Computed values

compound, system, functional, remark, result
bixbyite indium sesquioxide, "gallium replacing indium neighboring gallium replacing indium, charge +1, spin 1/2, on the In site with 6 O at a mean 2.18 Å and the In site with 6 O at a mean 2.19 Å, about C1 symmetry, nucleus: In with 6 O at 2.13 to 2.27 Å, 4.78 Å from the atom with the most spin", PBEsol on HSE06 geometries, -, integrated spin magnetization in the atom's Voronoi volume 0.002 electrons
amorphous indium-gallium oxide (2:1 In:Ga), "In atom (neighbours O at 2.13, 2.13, 2.15, 2.33 and 2.46 Å; nearest metal Ga at 2.93 Å; 1.96 Å from the defect) with the most spin in its sphere at an O vacancy (charge +1; the missing O was bonded to 2 In and 1 Ga; nearest metals In at 2.0 Å, Ga at 2.0 Å, In at 2.0 Å, In at 3.5 Å and In at 3.9 Å)", r2SCAN meta-GGA, not checked against measurements; a learned potential made the glass; the structure isn't a minimum in HSE06; it may ionize in a larger cell; this method's Ga and In couplings were 30 to 70% too small in two measured radicals; the isotropic part lacks core polarization; this form is never the stable one in HSE06, A_iso(¹¹⁵In) 1939 MHz; smallest-magnitude principal value of the ¹¹⁵In hyperfine tensor 1890 MHz; ¹¹⁵In hyperfine coupling tensor principal component (intermediate in magnitude) 1892 MHz; largest-magnitude principal value of the ¹¹⁵In hyperfine tensor 2035 MHz
magnesium monoxide, "copper replacing magnesium, M_tot = 2 μ_B at q = +1, M_tot = 1 μ_B at q = 0", DD-r²SCAN, -, generalised configuration coordinate offset ΔQ between the +1 and 0 charge states 1.34 amu^½ Å; largest atomic displacement between the +1 and 0 charge states 0.15 angstrom
amorphous In-Ga-Zn oxide (In:Ga:Zn = 1:4:1), "O atom (bonded to 1 In and 2 Ga; 3.44 Å from the defect) at interstitial H (charge -1; as a hydroxyl; nearest metals Ga at 2.4 Å, In at 2.7 Å, Ga at 3.0 Å, Ga at 3.3 Å and Ga at 3.4 Å)", HSE06 on r²SCAN geometries, "such values missed their lab check; a learned potential made the glass; metals trap two of the electrons, and in HSE06 such forms are almost never as stable as charge +1; includes a lasting rearrangement of the glass", ¹⁷O C_Q 6.86 MHz